{"formula": "Li3MgPb4 intermetallic", "sg": "Im-3m", "xc": "DFT-PBEsol", "logarithmically averaged phonon energy ħω_log including SOC [meV]": 5.4, "clean-limit London penetration depth with spin-orbit coupling [nm]": 43, "ξ0 (clean limit, with SOC) [nm]": 154, "relative spread of the superconducting gap Δk across the Fermi surface with spin–orbit coupling (SOC) [%]": 28, "electron–phonon coupling constant times mean square phonon energy, including spin–orbit coupling [meV²]": 100}
{"formula": "Ca2HgGa intermetallic", "sg": "Fm-3m", "xc": "DFT-PBEsol", "logarithmically averaged phonon energy ħω_log including SOC [meV]": 7.2, "clean-limit London penetration depth with spin-orbit coupling [nm]": 43, "ξ0 (clean limit, with SOC) [nm]": 1406, "electron–phonon coupling constant times mean square phonon energy, including spin–orbit coupling [meV²]": 61}
{"formula": "TiAl3-type Pd3Tl", "sg": "I4/mmm", "xc": "DFT-PBEsol", "logarithmically averaged phonon energy ħω_log including SOC [meV]": 12.3, "electron–phonon coupling constant times mean square phonon energy, including spin–orbit coupling [meV²]": 26}
{"formula": "LiPdTl2", "sg": "Fm-3m", "xc": "DFT-PBEsol", "logarithmically averaged phonon energy ħω_log including SOC [meV]": 6.5, "clean-limit London penetration depth with spin-orbit coupling [nm]": 36, "ξ0 (clean limit, with SOC) [nm]": 722, "relative spread of the superconducting gap Δk across the Fermi surface with spin–orbit coupling (SOC) [%]": 17, "electron–phonon coupling constant times mean square phonon energy, including spin–orbit coupling [meV²]": 71}